At the ωB97X-D3(BJ) level, the gas-phase oxidative addition CoCp(CO) + NH3 → CoH(NH2)Cp(CO) shows an entropy of activation along the spin-triplet route from free reactants at 298 K (1 bar standard state) of -135.2 J/(mol K) and a ZPE correction to ΔH‡ (triplet surface, relative to separated reactants) of -8.3 kJ mol⁻¹. According to ωB97X-D3(BJ), the formation of Mo(OH)2Br2 from MoO2Br2 and H2 via gas-phase addition has a molar activation entropy from infinitely separated reactants along the singlet reaction path at 1 bar and 298 K of -126.8 J/(mol K) and a ZPE contribution to ΔH‡ relative to the separated reactants on the singlet surface of 7.9 kJ mol⁻¹. According to ωB97X-D3(BJ), the gas-phase oxidative addition Rh(hfac)(CO)2 + SiH4 → RhH(SiH3)(hfac)(CO)2 (hfac: hexafluoroacetylacetonate) has a molar activation entropy from infinitely separated reactants along the singlet reaction path at 1 bar and 298 K of -133.6 J/(mol K) and a ZPE contribution to ΔH‡ relative to the separated reactants on the singlet surface of 3.8 kJ mol⁻¹. At the ωB97X-D3(BJ) level, the reaction Al(CH3)2Cl(g) + SiH2Cl2(g) → Al(SiHCl2)(CH3)Cl(g) + CH4(g) shows a molar activation entropy from infinitely separated reactants along the singlet reaction path at 1 bar and 298 K of -162.3 J/(mol K) and a ZPE contribution to ΔH‡ relative to the separated reactants on the singlet surface of 0.1 kJ mol⁻¹. At the ωB97X-D3(BJ) level, the gas-phase reaction SiH2Cl2 + CH3OH → SiH2ClOCH3 + HCl shows a molar activation entropy from infinitely separated reactants along the singlet reaction path at 1 bar and 298 K of -161.0 J/(mol K) and a ZPE contribution to ΔH‡ relative to the separated reactants on the singlet surface of 1.1 kJ mol⁻¹. According to ωB97X-D3(BJ), the vapor-phase conversion of Mo(CO)5 into MoH(CH3)(CO)5 via CH4 oxidative addition has a molar activation entropy from infinitely separated reactants along the singlet reaction path at 1 bar and 298 K of -120.4 J/(mol K) and a ZPE contribution to ΔH‡ relative to the separated reactants on the singlet surface of -5.6 kJ mol⁻¹. According to ωB97X-D3(BJ), the gas-phase protolysis Pt(CH3)2(cod) + HI → Pt(CH3)(cod)I + CH4 (cod: 1,5-cyclooctadiene) has a molar activation entropy from infinitely separated reactants along the singlet reaction path at 1 bar and 298 K of -151.8 J/(mol K) and a ZPE contribution to ΔH‡ relative to the separated reactants on the singlet surface of 2.8 kJ mol⁻¹. At the ωB97X-D3(BJ) level, the gas-phase protolysis CoCp2 + CH3OH → Co(CH3O)Cp + CpH shows an activation entropy at 298 K and 1 bar (from separated reactants, quartet path) of -132.1 J/(mol K) and a zero-point contribution to the activation enthalpy (from separated reactants, quartet path) of -9.9 kJ/mol. According to ωB97X-D3(BJ), the gas-phase reaction Hf(CH3O)(MeCp)2(CH3) + cyclo[CH2SiH2CH2SiH2] → Hf(CH2SiH2CH2SiH2CH3)(CH3O)(MeCp)2 (second reactant: a molecular model of a carbosilane ring of two Si; surface modeled: a low-k organosilicate) (remark: another of the model's groups binds in the highest saddle, which may lie too low) has a molar activation entropy from infinitely separated reactants along the singlet reaction path at 1 bar and 298 K of -228.1 J/(mol K) and a ZPE contribution to ΔH‡ relative to the separated reactants on the singlet surface of 14.1 kJ mol⁻¹. At the ωB97X-D3(BJ) level, the gas-phase oxidative addition WCp2 + H2O → WHCp2(OH) shows a molar activation entropy from infinitely separated reactants along the singlet reaction path at 1 bar and 298 K of -169.3 J/(mol K) and a ZPE contribution to ΔH‡ relative to the separated reactants on the singlet surface of 3.0 kJ mol⁻¹. According to ωB97X-D3(BJ), the gas-phase reaction SiH(CH3)3 + N2H4 → Si(CH3)3(NHNH2) + H2 has a molar activation entropy from infinitely separated reactants along the singlet reaction path at 1 bar and 298 K of -158.8 J/(mol K) and a ZPE contribution to ΔH‡ relative to the separated reactants on the singlet surface of -7.5 kJ mol⁻¹. According to ωB97X-D3(BJ), the gas-phase reaction RhCl3 + N2H4 → Rh(NH2NH)Cl2 + HCl (remark: a ground state's spin is unsure) has a molar activation entropy from infinitely separated reactants along the singlet reaction path at 1 bar and 298 K of -180.7 J/(mol K) and a ZPE contribution to ΔH‡ relative to the separated reactants on the singlet surface of -4.4 kJ mol⁻¹. According to ωB97X-D3(BJ), the gas-phase reaction Hf(CH3O)(MeCp)2(CH3) + SiH3NHSiH3 → Hf(N(SiH3)2)(MeCp)2(CH3) + CH3OH (second reactant: a molecular model of an imide bridge; surface modeled: silicon nitride) has a molar activation entropy from infinitely separated reactants along the singlet reaction path at 1 bar and 298 K of -237.8 J/(mol K) and a ZPE contribution to ΔH‡ relative to the separated reactants on the singlet surface of 3.0 kJ mol⁻¹. According to ωB97X-D3(BJ), the gas-phase abstraction Pt(CH3)2(cod) + H → Pt(CH2)(CH3)(cod) + H2 (cod: 1,5-cyclooctadiene) has a Δ‡S at 298 K and 1 bar (doublet PES, referenced to separated reactants) of -92.5 J/(mol K) and a zero-point energy correction to the activation enthalpy from separated reactants (doublet pathway) of -6.0 kJ mol⁻¹. At the ωB97X-D3(BJ) level, the gas-phase ligand exchange Mo(CH2CHCH2)Cp(CO)2 + SiH2Cl2 → MoCpCl(CO)2 + SiH2ClCH2CHCH2 shows a molar activation entropy from infinitely separated reactants along the singlet reaction path at 1 bar and 298 K of -183.4 J/(mol K) and a ZPE contribution to ΔH‡ relative to the separated reactants on the singlet surface of 3.2 kJ mol⁻¹. According to ωB97X-D3(BJ), the gas-phase protolysis Mo(CH2CHCH2)Cp(CO)2 + HCOOH → Mo(CH2CHCH2)(HCOO)(CO)2 + CpH has a molar activation entropy from infinitely separated reactants along the singlet reaction path at 1 bar and 298 K of -182.3 J/(mol K) and a ZPE contribution to ΔH‡ relative to the separated reactants on the singlet surface of -11.3 kJ mol⁻¹. At the ωB97X-D3(BJ) level, the gas-phase reaction Hf(MeCp)2(CH3)2 + HOSiH2OSiH2OH → Hf(OSiH2OSiH2OH)(MeCp)(CH3)2 + MeCpH (second reactant: a molecular model of a pair of neighbouring silanols; surface modeled: silica; MeCpH: 1-methylcyclopentadiene) (remark: another of the model's groups binds in the highest saddle, which may lie too low) shows a molar activation entropy from infinitely separated reactants along the singlet reaction path at 1 bar and 298 K of -215.5 J/(mol K) and a ZPE contribution to ΔH‡ relative to the separated reactants on the singlet surface of -10.2 kJ mol⁻¹. At the ωB97X-D3(BJ) level, the gas-phase ligand exchange WCl6 + Si2H6 → WHCl5 + SiH3SiH2Cl shows a molar activation entropy from infinitely separated reactants along the singlet reaction path at 1 bar and 298 K of -150.8 J/(mol K) and a ZPE contribution to ΔH‡ relative to the separated reactants on the singlet surface of 7.3 kJ mol⁻¹. At the ωB97X-D3(BJ) level, the gas-phase reaction WCl5 + cyclo[NHSiH2NHSiH2] → W(cyclo[NSiH2NHSiH2])Cl4 + HCl (second reactant: a molecular model of a silazane ring of two Si; surface modeled: silicon nitride) (remark: a structure keeps a stray imaginary mode) shows a Δ‡S at 298 K and 1 bar (doublet PES, referenced to separated reactants) of -177.7 J/(mol K) and a zero-point energy correction to the activation enthalpy from separated reactants (doublet pathway) of -8.1 kJ mol⁻¹. At the ωB97X-D3(BJ) level, the formation of V(OH)Cl4 from VOCl3 and HCl via gas-phase addition shows a molar activation entropy from infinitely separated reactants along the singlet reaction path at 1 bar and 298 K of -143.1 J/(mol K) and a ZPE contribution to ΔH‡ relative to the separated reactants on the singlet surface of 0.8 kJ mol⁻¹. According to ωB97X-D3(BJ), the bimolecular gas-phase exchange BCl3 + Al(C2H5)3 → BCl2CH2CH3 + Al(C2H5)2Cl has a molar activation entropy from infinitely separated reactants along the singlet reaction path at 1 bar and 298 K of -187.3 J/(mol K) and a ZPE contribution to ΔH‡ relative to the separated reactants on the singlet surface of 6.1 kJ mol⁻¹. According to ωB97X-D3(BJ), the gas-phase reaction HfI4 + Si(NH2)(OSiH3)3 → Hf(NHSi(OSiH3)3)I3 + HI (second reactant: a molecular model of an amino group on oxide; surface modeled: silicon oxynitride) (remark: another of the model's groups binds in the highest saddle, which may lie too low) has a molar activation entropy from infinitely separated reactants along the singlet reaction path at 1 bar and 298 K of -225.9 J/(mol K) and a ZPE contribution to ΔH‡ relative to the separated reactants on the singlet surface of -8.1 kJ mol⁻¹. At the ωB97X-D3(BJ) level, the gas-phase reaction Ru(tmm)(CO)2 + SiH3NHSiH3 → RuH(N(SiH3)2)(tmm)(CO)2 (second reactant: a molecular model of an imide bridge; surface modeled: silicon nitride; tmm: trimethylenemethane) shows an entropy of activation along the spin-triplet route from free reactants at 298 K (1 bar standard state) of -171.7 J/(mol K) and a ZPE correction to ΔH‡ (triplet surface, relative to separated reactants) of -17.9 kJ mol⁻¹. At the ωB97X-D3(BJ) level, the gas-phase reaction Hf(N(CH3)2)3Cp + HOSiH2OSiH2OH → Hf(OSiH2OSiH2OH)(N(CH3)2)3 + CpH (second reactant: a molecular model of a pair of neighbouring silanols; surface modeled: silica) (remark: another of the model's groups binds in the highest saddle, which may lie too low) shows a molar activation entropy from infinitely separated reactants along the singlet reaction path at 1 bar and 298 K of -225.1 J/(mol K) and a ZPE contribution to ΔH‡ relative to the separated reactants on the singlet surface of -9.1 kJ mol⁻¹.